Simulation summary

r2SCAN predicts that Hf<sub>3</sub>Al<sub>3</sub>C<sub>5</sub> (#194) has a net magnetic moment of 0.00 μB per atom.
r2SCAN gives ScPd2Sn2 (Pmmn) a net magnetic moment of 0.00 μB per atom.
r²SCAN+U predicts that Ba<sub>3</sub>Fe<sub>2</sub>Ga<sub>2</sub>Al<sub>2</sub>O<sub>12</sub> (#4) has a net magnetic moment of 0.00 μB per atom.
r2SCAN predicts that Li6Rh2In (R-3m) has a net magnetic moment of 0.00 μB per atom.
r2SCAN predicts that CaLa2H8 (Immm) has a net magnetic moment of 0.00 μB per atom.
r2SCAN predicts that TiRe<sub>2</sub> (#139) has a net magnetic moment of 0.00 μB per atom.
r²SCAN+rVV10 gives LiInSi<sub>2</sub>O<sub>6</sub> clinopyroxene a net magnetic moment of 0.00 μB per atom.
r2SCAN gives YNb<sub>2</sub>Fe<sub>9</sub> (#166) a net magnetic moment of 1.52 μB per atom.
r2SCAN gives GaAl<sub>2</sub>N<sub>3</sub> (#8) a net magnetic moment of 0.00 μB per atom.
r²SCANh predicts that mullite-type Bi<sub>2</sub>Fe<sub>4</sub>O<sub>9</sub> has a net magnetic moment of 0.00 μB per atom.
r²SCAN+U gives Y<sub>2</sub>CuO<sub>4</sub> (#64) a net magnetic moment of 0.00 μB per atom.
r2SCAN predicts that MnFeGe (P-3m1) has a net magnetic moment of 0.56 μB per atom.